Calculated properties

Q: What does DFT-r2SCAN give for YRu2Zn2C (#123)?
A: The 11 component of the elastic stiffness tensor in Voigt notation is 378 GPa, the 12 component of the elastic stiffness tensor in Voigt notation is 101 GPa, the 13 component of the elastic stiffness tensor in Voigt notation is 95.8 GPa, the 33 component of the elastic stiffness tensor in Voigt notation is 243 GPa, the 44 component of the elastic stiffness tensor in Voigt notation is 64.0 GPa and the 66 component of the elastic stiffness tensor in Voigt notation is 107 GPa.

Q: What does DFT-r2SCAN give for Sr3Zn4Al4 (#217)?
A: The 11 component of the elastic stiffness tensor in Voigt notation is 108 GPa, the 12 component of the elastic stiffness tensor in Voigt notation is 20.5 GPa and the 44 component of the elastic stiffness tensor in Voigt notation is 21.1 GPa.

Q: What does r2SCAN+rVV10 give for chlorobenzoic acid (#2)?
A: The 45 component of the elastic stiffness tensor in Voigt notation is -7.3 GPa, the 46 component of the elastic stiffness tensor in Voigt notation is -3.5 GPa and the 56 component of the elastic stiffness tensor in Voigt notation is 0.7 GPa.

Task: estimate the DFT-r2SCAN result for SrYAgSe2S (#63).
Answer: 11 component of the elastic stiffness tensor in Voigt notation 108 GPa, 12 component of the elastic stiffness tensor in Voigt notation 32.3 GPa, 13 component of the elastic stiffness tensor in Voigt notation 31.2 GPa, 22 component of the elastic stiffness tensor in Voigt notation 84.7 GPa, 23 component of the elastic stiffness tensor in Voigt notation 32.3 GPa and 33 component of the elastic stiffness tensor in Voigt notation 98.3 GPa

Q: What does r2SCAN+rVV10 give for TlMo3Te3 (#176)?
A: The 11 component of the elastic stiffness tensor in Voigt notation is 51.8 GPa, the 12 component of the elastic stiffness tensor in Voigt notation is 22.5 GPa, the 13 component of the elastic stiffness tensor in Voigt notation is 25.9 GPa, the 33 component of the elastic stiffness tensor in Voigt notation is 197 GPa and the 44 component of the elastic stiffness tensor in Voigt notation is 27.1 GPa.

Task: estimate the DFT-r2SCAN result for Zr3Ni3PdAs4 (#6).
Answer: 44 component of the elastic stiffness tensor in Voigt notation 72.0 GPa, 55 component of the elastic stiffness tensor in Voigt notation 47.0 GPa, 66 component of the elastic stiffness tensor in Voigt notation 71.4 GPa, 15 component of the elastic stiffness tensor in Voigt notation -2.5 GPa, 25 component of the elastic stiffness tensor in Voigt notation -3.5 GPa and 35 component of the elastic stiffness tensor in Voigt notation -7.0 GPa

Task: estimate the r2SCAN+rVV10 result for Sb2OSe2 (#12).
Answer: 46 component of the elastic stiffness tensor in Voigt notation -8.4 GPa

Q: What does r2SCAN+U give for BiMn2O5 (#55)?
A: The 44 component of the elastic stiffness tensor in Voigt notation is 80.8 GPa, the 55 component of the elastic stiffness tensor in Voigt notation is 75.8 GPa and the 66 component of the elastic stiffness tensor in Voigt notation is 70.5 GPa.